ωB97M-V//r2SCAN+rVV10 run on acetic acid adsorbed on GaAs(110), with one OH on each top Ga and one H on each top As, coverage 0.74 per nm², intact (remark: not checked against measurements; the surface is metastable, as it has a lower form) finished: E_ads (negative for stable adsorption) = -0.90 eV
rev-vdW-DF2//r2SCAN+rVV10 run on B2H6 on the hydroxylated (001) facet of monoclinic-phase HfO2 bearing 7.6 bridging OH nm⁻², not dissociated, surface concentration 0.95E14 cm-2 (remark: not checked against measurements; at best metastable, as a reacted form is lower in r2SCAN+rVV10) finished: E_ads (negative for stable adsorption) = -0.35 eV
RPBE//rev-vdW-DF2 run on CH3 adsorbed on Si-terminated NiSi2(111) precovered with 3.5 CH3 per nm², 1.15 nm² cell (remark: the same calculation in rev-vdW-DF2 missed its lab check on clean surfaces) finished: adsorption energy (negative values indicate binding) = -2.09 eV, shift in adsorption energy vs. the clean surface (positive if weaker) = 0.20 eV
RPBE-D3//r2SCAN+rVV10 run on GaMe3 adsorbed on InP(100)-(2×2), ending in P dimers with one H each, not dissociated, surface concentration 0.72E14 cm-2 (remark: not checked against measurements; at best metastable, as a reacted form is lower in r2SCAN+rVV10) finished: E_ads (negative for stable adsorption) = -0.83 eV
RPBE//rev-vdW-DF2 run on Co(CH2CHCH2)(CO)3/Si-terminated CoSi2(111) with an H precoverage of 8.1 nm⁻², lateral cell area: 1.49 nm² (remark: the same calculation in rev-vdW-DF2 missed its lab check on clean surfaces; the layer has a lower arrangement that the search missed) finished: adsorption energy (negative values indicate binding) = 0.35 eV
rev-vdW-DF2 run on H2 adsorbed on Ru(10-15) precovered with 2.4 acac per nm², 1.69 nm² cell, acac: acetylacetonate (remark: this method missed its lab check on clean surfaces; it may split as it lands) finished: adsorption energy (negative values indicate binding) = -0.51 eV
rev-vdW-DF2//r2SCAN+rVV10 run on Ru(EtCp)2 adsorbed on hydroxylated β-Ga2O3(010), with 5.8 terminal OH and 5.8 bridging OH per nm², not dissociated, surface concentration 0.73E14 cm-2 (remark: not checked against measurements) finished: E_ads (negative for stable adsorption) = -0.87 eV
rev-vdW-DF2 run on HCOOH on acac-precovered Rh(111) (1.9 acac/nm²), 1.57 nm² cell, acac: acetylacetonate (remark: this method missed its lab check on clean surfaces) finished: adsorption energy (negative values indicate binding) = -0.80 eV
optB88-vdW//rev-vdW-DF2 run on CO on O/Mo(321) at an O precoverage of 18.9 atoms/nm², lateral cell area: 1.11 nm² (remark: the same calculation in rev-vdW-DF2 missed its lab check on clean surfaces; the surface itself rearranges; the layer rearranges into a higher form than its reference, and a lower one may exist; an adsorbed state may be short-lived; the layer has a lower arrangement that the search missed; may include a further rebuilding of the surface) finished: adsorption energy (negative values indicate binding) = -1.09 eV, shift in adsorption energy vs. the clean surface (positive if weaker) = 1.03 eV
optB88-vdW//rev-vdW-DF2 run on AlI3(ads) on (Al,Ir)-terminated IrAl(110) with I preadsorbed at 4.9 nm⁻², lateral cell area: 1.02 nm² (remark: the same calculation in rev-vdW-DF2 missed its lab check on clean surfaces) finished: adsorption energy (negative values indicate binding) = -1.00 eV
r2SCAN+rVV10 run on hexafluoroacetylacetone (enol) adsorbed on hydroxylated bixbyite In2O3(111), with 3.4 bridging OH per nm², coverage 0.56 per nm², intact (remark: not checked against measurements; at best metastable, as a reacted form is lower in r2SCAN+rVV10) finished: E_ads (negative for stable adsorption) = -1.64 eV
ωB97M-V//r2SCAN+rVV10 run on OH adsorbed on chlorinated α-Al2O3(0001), with 5.1 terminal Cl and 5.1 bridging OH per nm², coverage 0.73 per nm², intact (remark: not checked against measurements) finished: E_ads (negative for stable adsorption) = -1.06 eV
r2SCAN+rVV10 run on NH2 on the hydroxylated (001) facet of monoclinic-phase ZrO2 bearing 7.5 bridging OH nm⁻², not dissociated, surface concentration 0.93E14 cm-2 (remark: not checked against measurements) finished: E_ads (negative for stable adsorption) = -1.01 eV
HSE06-D3//r2SCAN+rVV10 run on HfCp(NMe2)3 adsorbed on bare hexagonal La2O3(0001), not dissociated, surface concentration 0.83E14 cm-2 (remark: not checked against measurements) finished: E_ads (negative for stable adsorption) = -2.71 eV
rev-vdW-DF2//r2SCAN+rVV10 run on WCl5/bixbyite-Y2O3(111) (clean surface), not dissociated, surface concentration 0.52E14 cm-2 (remark: not checked against measurements) finished: E_ads (negative for stable adsorption) = -3.92 eV
r2SCAN+rVV10//rev-vdW-DF2 run on ScBr3 adsorbate on the Al3Sc(111) slab with mixed Al–Sc termination and a pre-existing adlayer of 8.6 CH3 units per nm², lateral cell area: 1.16 nm² (remark: the same calculation in rev-vdW-DF2 missed its lab check on clean surfaces; the layer rearranges into a higher form than its reference, and a lower one may exist) finished: adsorption energy (negative values indicate binding) = -1.56 eV
HSE06-D3//r2SCAN+rVV10 run on acetylacetone (enol) adsorbed on AlN(0001), with three F for every four top Al atoms, coverage 1.00 per nm², intact (remark: not checked against measurements; the slab has an unscreened polarization field; a bond of the surface opens) finished: E_ads (negative for stable adsorption) = -4.04 eV
rev-vdW-DF2//r2SCAN+rVV10 run on SOCl2 adsorbed on Si(111), with one H on each top Si atom, coverage 0.87 per nm², intact (remark: not checked against measurements; at best metastable, as a reacted form is lower in r2SCAN+rVV10) finished: E_ads (negative for stable adsorption) = -0.29 eV
r2SCAN+rVV10 run on BF3 adsorbed on bare β-Si3N4(0001), coverage 0.67 per nm², intact (remark: not checked against measurements; the surface is metastable, as it has a lower form; at best metastable, as a reacted form is lower in r2SCAN+rVV10) finished: E_ads (negative for stable adsorption) = -0.42 eV
RPBE-D3//r2SCAN+rVV10 run on HBr adsorbed on an α-cristobalite SiO2(101) slab carrying 4.9 Cl per nm², not dissociated, surface concentration 0.61E14 cm-2 (remark: not checked against measurements) finished: E_ads (negative for stable adsorption) = -0.13 eV
rev-vdW-DF2 run on Ni(iPr-dad)2 adsorbed on Ni/Si-terminated NiSi(111) precovered with 3.9 I per nm², 1.54 nm² cell, iPr-dad: 1,4-diisopropyl-1,4-diazabutadiene (remark: this method missed its lab check on clean surfaces) finished: adsorption energy (negative values indicate binding) = -1.19 eV
r2SCAN+rVV10//rev-vdW-DF2 run on Al(CH3)2Cl/Al-terminated Al3Ti(110) with an Br precoverage of 8.6 nm⁻², lateral cell area: 1.4 nm² (remark: the same calculation in rev-vdW-DF2 missed its lab check on clean surfaces; the surface itself rearranges; the layer rearranges into a lower form than its reference; may include a further rebuilding of the surface) finished: adsorption energy (negative values indicate binding) = -0.29 eV
vdW-DF2 run on SiH2Cl2 adsorbate on a clean TaC(100) substrate, not dissociated, surface concentration 0.78E14 cm-2 (remark: the same calculation in r2SCAN+rVV10 missed its lab check; at best metastable, as a reacted form is lower in r2SCAN+rVV10) finished: E_ads (negative for stable adsorption) = -1.11 eV
optB88-vdW//rev-vdW-DF2 run on TiF4 adsorbed on Si-terminated C54-TiSi2(111) precovered with 8.8 CH3 per nm², 1.36 nm² cell (remark: the same calculation in rev-vdW-DF2 missed its lab check on clean surfaces; the surface itself rearranges; may include a further rebuilding of the surface) finished: adsorption energy (negative values indicate binding) = -0.40 eV, shift in adsorption energy vs. the clean surface (positive if weaker) = -0.09 eV
rev-vdW-DF2//r2SCAN+rVV10 run on SiMe3Cl adsorbed on fluorinated anatase TiO2(001), with 4.7 terminal F per nm², not dissociated, surface concentration 0.78E14 cm-2 (remark: not checked against measurements; the real surface's reconstruction is left out; at best metastable, as a reacted form is lower in r2SCAN+rVV10) finished: E_ads (negative for stable adsorption) = -0.40 eV
RPBE-D3//r2SCAN+rVV10 run on WF6 on GaN(10-10) with full NH2 coverage of the top Ga atoms and full H coverage of the top N atoms (one per atom), not dissociated, surface concentration 1.01E14 cm-2 (remark: not checked against measurements; a bond of the surface opens) finished: E_ads (negative for stable adsorption) = -1.09 eV
rev-vdW-DF2 run on AlH(CH3)2 on Al/Co-terminated CoAl(110) with 14.3 preadsorbed Al atoms/nm², lateral cell area: 0.91 nm² (remark: this method missed its lab check on clean surfaces; it may split as it lands) finished: adsorption energy (negative values indicate binding) = -1.74 eV
ωB97M-V//r2SCAN+rVV10 run on Sn(NMe2)4 adsorbed on bare In0.5Ga0.5As(110), not dissociated, surface concentration 0.51E14 cm-2 (remark: the same calculation in r2SCAN+rVV10 missed its lab check; partly dissociated, with a bond stretched by over 18%; the alloy is an ordered stand-in) finished: E_ads (negative for stable adsorption) = -2.24 eV
rev-vdW-DF2 run on HCOOH* on CH2CHCH2-precovered Ir(211), 1.8 CH2CHCH2 nm⁻², lateral cell area: 1.09 nm² (remark: this method missed its lab check on clean surfaces) finished: adsorption energy (negative values indicate binding) = -1.10 eV, shift in adsorption energy vs. the clean surface (positive if weaker) = 0.02 eV
rev-vdW-DF2 run on Al(MeCp) adsorbed on Al-terminated D023-ZrAl3(110) (remark: this method missed its lab check) finished: adsorption energy (negative values indicate binding) = -1.91 eV, formation energy with Al(s), CH4(g) and H2(g) as reference states = 5.32 eV
r2SCAN+rVV10//rev-vdW-DF2 run on AlCl adsorbate on the RhAl(110) slab with mixed Al–Rh termination and a pre-existing adlayer of 5.9 Al(CH3) units per nm², lateral cell area: 1.01 nm² (remark: the same calculation in rev-vdW-DF2 missed its lab check on clean surfaces) finished: adsorption energy (negative values indicate binding) = -2.84 eV, shift in adsorption energy vs. the clean surface (positive if weaker) = 0.72 eV
ωB97M-V//r2SCAN+rVV10 run on iPrOH adsorbed on Ge(100)-(2×1), with one OH and one H on each dimer, and every OH on the same side of the row, coverage 0.78 per nm², intact (remark: not checked against measurements) finished: E_ads (negative for stable adsorption) = -0.82 eV